Simulation summary

Mo7Ni (Im-3m)
functional: HSE06
formation energy per atom: 0.14 eV per atom

C14H14Cl2N2OHg (P-1)
functional: MACE-MPA-0 (machine-learned potential)
remark: doubtful: it includes the strain energy of another functional's geometry
formation energy per atom: -0.25 eV per atom

Ti2Zr2Ge3 (C2/m)
functional: PET-OMAD-S (machine-learned potential)
V/N: 19.7 Å³ per atom

CdCaOS (P63mc), uniaxially strained by +1% along [0001]
functional: PBEsol
theoretical bandgap energy: 1.61 eV

Ag4Ni7 (C2/m), cell parameters taken from Pt7Ag4
functional: r2SCAN
mean nearest-neighbor separation: 2.553 Å
avg. NN distance at the Ni site (12 neighbors): 2.665 Å

Ru2MgCa2 (Immm)
functional: PBEsol
theoretical bandgap energy: 0.00 eV

CuSb (P21/m), pressurized to 4 GPa
functional: LDA
N(E) within ~0.2 eV of EF: 0.400 states/eV per atom
average Fermi velocity: 9.750 10⁵ m/s

Ga2S2Te (R-3m), biaxially strained by -3% in the (0001) plane, cell otherwise fixed
functional: rev-vdW-DF2
N(E) within ~0.2 eV of EF: 0.264 states/eV per atom
E(ε) − E(0): 22.17 meV/atom
avg. in-plane stress (+ = tension): -5.416 GPa

BaHg2 (Imma)
functional: r2SCAN
lattice constant a: 5.193 Å
cell parameter along the b axis: 8.143 Å
lattice constant c: 8.934 Å
mass density: 9.468 g/cm^3
mean nearest-neighbor separation: 3.188 Å

HgMgSeTe (P-4m2)
functional: PET-OMat-S (machine-learned potential)
remark: without LO-TO splitting
highest-frequency Γ mode without LO–TO splitting: 276 cm⁻¹

Cu3Pt2Co2 (C2/m)
functional: r2SCAN
N(E) within ~0.2 eV of EF: 0.621 states/eV per atom
spin polarisation near the Fermi level: -50.08 %
highest spin moment of any atom: 1.996 μB

Zr4MoC4 (I4/m)
functional: r2SCAN
C33: 405.6 GPa
C44: 118.6 GPa
ν_VRH: 0.217
polycrystalline P-wave velocity: 7.584 km/s
transverse sound velocity vt of the polycrystalline aggregate: 4.560 km/s
θD from elastic constants: 627.3 K

YB6 (Pm-3m), +1% uniaxial strain along [111]
functional: mBEEF
V/N: 9.8 Å³ per atom

Co2Cu2Ru3 (C2/m)
functional: r2SCAN
N(E) within ~0.2 eV of EF: 0.969 states/eV per atom
spin polarisation near the Fermi level: -15.89 %
highest spin moment of any atom: 2.005 μB

CoCr (Pnma)
functional: MACE-MPA-0 (machine-learned potential)
energy relative to the P4/mmm phase: 41.08 meV/atom

In2Ga2P3As (I-4m2)
functional: HSE06
mass density: 4.718 g/cm^3
mean nearest-neighbor separation: 2.442 Å
lattice constant a: 8.116 Å
lattice constant c: 11.48 Å

HgAg2SiS2Te2 (C2)
functional: r2SCAN
electron effective mass: 0.14 m0

CdPb4Te5 (C2/m), pressurized to 1.5 GPa
functional: HSE06
lattice constant a: 14.89 Å
cell parameter along the b axis: 4.497 Å
lattice constant c: 11.00 Å
mass density: 8.159 g/cm^3
mean nearest-neighbor separation: 3.127 Å
smallest first-neighbour distance of cadmium: 3.045 Å

In4SiGeS10 (P1)
functional: HSE06
remark: doubtful: it includes the strain energy of another functional's geometry
formation energy per atom: -0.53 eV per atom

SnCu2C2 (Imm2)
functional: rev-vdW-DF2
N(E) within ~0.2 eV of EF: 0.346 states/eV per atom

1T-stannic selenide, biaxial ε∥ = +1.5%, (10-10) plane
functional: MS-PBEl
electron effective mass: 0.41 m0
observed: unstrained SnSe2 (trigonal, P-3m1): electron mass 2.9 m_e (density-of-states)

C4H16Cl6N2Pt (Immm), -2.4% uniaxial strain along [100]
functional: GW (G0W0@r2SCAN)
theoretical bandgap energy: 4.97 eV

ordered Ta0.5Nb0.5Mo (Pmmm)
functional: r2SCAN
d_max from Nb to its first coordination shell: 2.823 Å

La6UO12 (R-3)
functional: PBEsol
remark: without LO-TO splitting
highest-frequency Γ mode without LO–TO splitting: 683 cm⁻¹